PBEsol on HSE06 geometries gives antisite carbon on the silicon sublattice next to a fluorine-for-carbon substitution in 4H-SiC (4H polytype, charge 0, spin 1/2, on the hexagonal site of Si and the quasi-cubic site of C, about Cs symmetry, nucleus: C with 3 C at 1.57 Å, part of the defect and with the most spin) an isotropic ¹³C hyperfine coupling constant of 65.6 MHz, a b(¹³C) (where A∥ = a + 2b) of 51.9 MHz and an atomic spin population (Voronoi partitioning) of 0.482 electrons.